monoclinic zirconium(IV) oxide, fluorine substituting for oxygen adjacent to fluorine substituting for oxygen (FO–FO), charge +1, spin 1/2, on the O site with 3 Zr at a mean 2.09 Å and the O site with 3 Zr at a mean 2.09 Å, about C1 symmetry, nucleus: O with 4 Zr at 2.16 to 2.26 Å, 3.91 Å from the atom with the most spin | DD-PBE0 on HSE06 geometries | isotropic ¹⁷O hyperfine constant A_iso: -0.85 MHz | electron–nuclear dipolar coupling constant T for ¹⁷O (A∥ = A_iso + 2T): -2.67 MHz | ¹⁷O quadrupole coupling constant: -0.56 MHz | atomic spin population (Voronoi partitioning): 0.028 electrons